First-principles data

interstitial O in amorphous InGaZnO4 of low density (5.53 g/cm³), at a site where it rests at charge 0 as a peroxide ion, with O bonded to Ga at 1.87 Å, Zn at 1.95 Å, and O bonded to Zn at 1.96 Å, Zn at 2.19 Å | HSE06 (relaxed in HSE06) (remark: a learned potential made the glass; not checked against measurements, and a related check on crystals missed; one site in one model; includes a lasting rearrangement of the glass; the glass itself moved as HSE06 relaxed it) | (0/−) acceptor level below the conduction band: 1.24 eV | (0/2−) transition level above the valence band: 1.69 eV | (0/−) acceptor level above the valence band: 1.53 eV